DFT results

HSE predicts that a (010)-oriented surface of HfRh₆Al₅ in Cmmm, orthorhombic (6.3 Å film) (remark: doubtful: it includes the strain energy of another functional's geometry) has a surface energy of 2.06 J/m2.

B3LYP predicts that Te-site Sb (site 1 of 3) in Cd₆STe₅ in C222, orthorhombic (1 in 20) (remark: doubtful) has a theoretical widest gap near the Fermi level of 0.846 eV and a theoretical gap between filled and empty levels of 0.846 eV.